Computed values

r2SCAN with a full core hole gives an O atom (neighbours Ga at 1.84 Å (which has 4 O), Ga at 1.86 Å (4 O), In at 2.16 Å (5 O)) in a-InGaZnO4 cooled at a rate of 3 × 10¹² K/s (defect-free quenched configuration #6, spectral broadening 1 eV, measured ZnO peak used as the energy calibration standard) (remark: not checked against measurements; a learned potential made the glass) an absolute height of the 1st of 3 peaks in the oxygen K-edge absorption spectrum of 1.14 Mb, a X-ray absorption cross-section σ at the 2nd of 3 O K-edge peaks of 0.79 Mb and a maximum cross-section of the 3rd of 3 peaks in the O K-edge absorption spectrum of 0.46 Mb. r2SCAN with a full core hole predicts that an O atom (of a hydroxyl; neighbours Ga at 1.86 Å (which has 4 O), Zn at 2.02 Å (5 O); H at 0.969 Å; 0.97 Å from the defect) at interstitial H (charge +1; as a hydroxyl; nearest metals Ga at 2.3 Å, Zn at 2.5 Å, Ga at 2.5 Å, Ga at 2.5 Å and Zn at 2.8 Å) in amorphous In-Ga-Zn oxide (In:Ga:Zn = 1:4:1) (1 eV broadening, energy scale calibrated to ZnO's measured peak) (remark: not checked against measurements; a learned potential made the glass) has an absolute height of the 1st of 3 peaks in the oxygen K-edge absorption spectrum of 1.62 Mb, a X-ray absorption cross-section σ at the 2nd of 3 O K-edge peaks of 0.79 Mb and a maximum cross-section of the 3rd of 3 peaks in the O K-edge absorption spectrum of 0.68 Mb. r2SCAN with a full core hole predicts that an O atom (neighbours Zn at 1.95 Å (which has 4 O), Ga at 2.15 Å (5 O), In at 2.18 Å (6 O), In at 2.24 Å (6 O); 3.5 Å from the defect) at an O vacancy (charge 0; the missing O was bonded to 2 Ga and 1 Zn; nearest metals Ga at 1.3 Å, Zn at 1.9 Å, Ga at 2.7 Å, Zn at 2.8 Å and In at 3.4 Å) in amorphous oxide with a metal composition of In:Ga:Zn = 2:1:2 (broadening of 1 eV, energy axis shifted so the ZnO peak matches experiment) (remark: not checked against measurements; a learned potential made the glass; includes a lasting rearrangement of the glass) has an absolute height of the 1st of 3 peaks in the oxygen K-edge absorption spectrum of 1.10 Mb, a X-ray absorption cross-section σ at the 2nd of 3 O K-edge peaks of 0.75 Mb and a maximum cross-section of the 3rd of 3 peaks in the O K-edge absorption spectrum of 0.66 Mb. r2SCAN with a full core hole gives an O atom (neighbours Ga at 1.86 Å (which has 4 O), Ga at 1.89 Å (4 O), Zn at 1.97 Å (4 O)) in amorphous Ga-Zn-O with Ga:Zn = 1:1 (defect-free quenched configuration #8, spectral broadening 1 eV, measured ZnO peak used as the energy calibration standard) (remark: not checked against measurements; a learned potential made the glass) an absolute height of the 1st of 4 peaks in the oxygen K-edge absorption spectrum of 1.00 Mb, a X-ray absorption cross-section σ at the 2nd of 4 O K-edge peaks of 1.12 Mb, a maximum cross-section of the 3rd of 4 peaks in the O K-edge absorption spectrum of 0.36 Mb and a σ_peak (O K-edge, peak 4 of 4) of 0.35 Mb. LAK with a full core hole on r2SCAN geometries predicts that the mean spectrum of 8 random O atoms in amorphous oxide with a metal composition of In:Ga:Zn = 3:1:2 (defect-free quenched configuration #5, spectral broadening 1 eV, measured ZnO peak used as the energy calibration standard) (remark: not checked against measurements; a learned potential made the glass) has a cross-section at the top of the only O K-edge NEXAFS peak of 0.92 Mb. r2SCAN with a full core hole gives an O atom (neighbours In at 2.12 Å (which has 5 O), In at 2.18 Å (5 O), In at 2.19 Å (5 O), In at 2.23 Å (6 O); 2.71 Å from the defect) at an O vacancy (charge +2; the missing O was bonded to 2 In, 1 Ga and 1 Zn; nearest metals In at 2.3 Å, In at 2.5 Å, Ga at 2.5 Å, Zn at 2.5 Å and In at 3.3 Å) in amorphous oxide with a metal composition of In:Ga:Zn = 1:2:1 (broadening of 1 eV, energy axis shifted so the ZnO peak matches experiment) (remark: not checked against measurements; a learned potential made the glass) an absolute height of the 1st of 2 peaks in the oxygen K-edge absorption spectrum of 1.01 Mb and a X-ray absorption cross-section σ at the 2nd of 2 O K-edge peaks of 0.67 Mb. r2SCAN with half a core hole gives an O atom (neighbours Ga at 1.91 Å (which has 3 O), Zn at 1.94 Å (4 O), Zn at 2.11 Å (4 O), Zn at 2.13 Å (4 O); 2.37 Å from the defect) at an O vacancy (charge 0; the missing O was bonded to 2 Ga and 1 Zn; nearest metals Ga at 1.4 Å, Ga at 1.5 Å, Zn at 2.1 Å, Zn at 3.1 Å and Ga at 3.1 Å) in amorphous Ga-Zn-O with Ga:Zn = 2:1 (broadening of 1 eV, energy axis shifted so the ZnO peak matches experiment) (remark: not checked against measurements; a learned potential made the glass) an absolute height of the 1st of 2 peaks in the oxygen K-edge absorption spectrum of 1.38 Mb and a X-ray absorption cross-section σ at the 2nd of 2 O K-edge peaks of 0.72 Mb. LAK with a full core hole on r2SCAN geometries gives an O atom (neighbours Ga at 1.85 Å (which has 4 O), Ga at 1.87 Å (4 O), Ga at 2.03 Å (4 O); 2.97 Å from the defect) at an O vacancy (charge +2; the missing O was bonded to 3 Ga and 1 Zn; nearest metals Ga at 1.9 Å, Zn at 2.4 Å, Ga at 2.4 Å, Ga at 2.5 Å and Ga at 3.2 Å) in amorphous Ga-Zn-O with Ga:Zn = 5:1 (broadening of 1 eV, energy axis shifted so the ZnO peak matches experiment) (remark: not checked against measurements; a learned potential made the glass) an absolute height of the 1st of 5 peaks in the oxygen K-edge absorption spectrum of 1.06 Mb, a X-ray absorption cross-section σ at the 2nd of 5 O K-edge peaks of 0.79 Mb, a maximum cross-section of the 3rd of 5 peaks in the O K-edge absorption spectrum of 0.53 Mb, a σ_peak (O K-edge, peak 4 of 5) of 0.58 Mb and a σ_peak (O K-edge, peak 5 of 5) of 0.56 Mb. LAK with a full core hole on r2SCAN geometries gives an O atom (neighbours Ga at 1.93 Å (which has 3 O), Zn at 2.06 Å (5 O), In at 2.11 Å (6 O), In at 2.30 Å (6 O); 3.07 Å from the defect) at an O vacancy (charge 0; the missing O was bonded to 1 In, 1 Ga and 1 Zn; nearest metals Ga at 1.7 Å, Zn at 1.9 Å, In at 2.4 Å, Zn at 3.0 Å and Zn at 3.5 Å) in amorphous oxide with a metal composition of In:Ga:Zn = 4:2:3 (broadening of 1 eV, energy axis shifted so the ZnO peak matches experiment) (remark: not checked against measurements; a learned potential made the glass) an absolute height of the 1st of 2 peaks in the oxygen K-edge absorption spectrum of 1.00 Mb and a X-ray absorption cross-section σ at the 2nd of 2 O K-edge peaks of 0.88 Mb. r2SCAN with half a core hole gives an O atom (neighbours Zn at 1.97 Å (which has 4 O), Zn at 1.98 Å (4 O), Zn at 2.02 Å (4 O), In at 2.16 Å (6 O)) in amorphous In-Zn-O with In:Zn = 1:2 (defect-free quenched configuration #3, spectral broadening 1 eV, measured ZnO peak used as the energy calibration standard) (remark: not checked against measurements; a learned potential made the glass) an absolute height of the 1st of 3 peaks in the oxygen K-edge absorption spectrum of 1.04 Mb, a X-ray absorption cross-section σ at the 2nd of 3 O K-edge peaks of 1.01 Mb and a maximum cross-section of the 3rd of 3 peaks in the O K-edge absorption spectrum of 0.47 Mb. r2SCAN with a full core hole predicts that an O atom (neighbours Ga at 1.86 Å (which has 4 O), In at 2.24 Å (5 O), In at 2.26 Å (7 O), In at 2.32 Å (5 O)) in amorphous oxide with a metal composition of In:Ga:Zn = 3:2:1 (defect-free quenched configuration #6, spectral broadening 1 eV, measured ZnO peak used as the energy calibration standard) (remark: not checked against measurements; a learned potential made the glass) has an absolute height of the 1st of 3 peaks in the oxygen K-edge absorption spectrum of 1.06 Mb, a X-ray absorption cross-section σ at the 2nd of 3 O K-edge peaks of 0.67 Mb and a maximum cross-section of the 3rd of 3 peaks in the O K-edge absorption spectrum of 0.79 Mb. LAK with a full core hole on r2SCAN geometries gives an O atom (of a hydroxyl; neighbours In at 2.13 Å (which has 6 O), Ga at 2.20 Å (5 O), In at 2.25 Å (6 O); H at 0.974 Å; 0.97 Å from the defect) at interstitial H (charge +1; as a hydroxyl; nearest metals Ga at 2.2 Å, In at 2.6 Å, In at 2.6 Å, In at 2.7 Å and In at 2.7 Å) in amorphous In-Ga-O with In:Ga = 3:1 (broadening of 1 eV, energy axis shifted so the ZnO peak matches experiment) (remark: not checked against measurements; a learned potential made the glass) an absolute height of the 1st of 4 peaks in the oxygen K-edge absorption spectrum of 1.35 Mb, a X-ray absorption cross-section σ at the 2nd of 4 O K-edge peaks of 0.78 Mb, a maximum cross-section of the 3rd of 4 peaks in the O K-edge absorption spectrum of 0.66 Mb and a σ_peak (O K-edge, peak 4 of 4) of 0.71 Mb.